DFT results

Within HSE06-D3(BJ)//r2SCAN+rVV10 with a ωB97M-V cluster correction, the etch step (*Si)(*SiH)2SiH + H2O(g) → (*Si)(*SiH)SiH(OH) + *SiH2 (H2O breaking the Si-Si chain bond) on H-terminated Si(110) (one H per surface Si atom) (in-plane cell area of 1.25 nm²) (remark: not checked against measurements) is found to have a binding energy of the reactant to the surface (negative if bound) of -0.13 eV and an energy change on forming the product from the separated reactants of 0.12 eV.